First-principles data

According to DFT (r2SCAN), a Ga atom (bonded to 6 O; 3.15 Å from the defect) at interstitial H (charge -1; as H on metal; nearest metals In at 1.7 Å, In at 2.3 Å, Ga at 3.0 Å, In at 3.1 Å and Ga at 3.1 Å) in amorphous In-Ga mixed oxide with a molar In-to-Ga ratio of 1:2 (remark: not checked against measurements; a learned potential made the glass; usually not the lowest form at this charge; without the cell's charged background, about 0.2 eV higher per unit of positive charge; with the core hole its sign may differ) has a Ga 1s binding energy shift in the initial-state approximation, relative to the Ga mean in the pristine film of -0.30 eV and an initial-state contribution to the Ga 1s binding energy shift, referenced to the same atom with no defect present of -0.02 eV.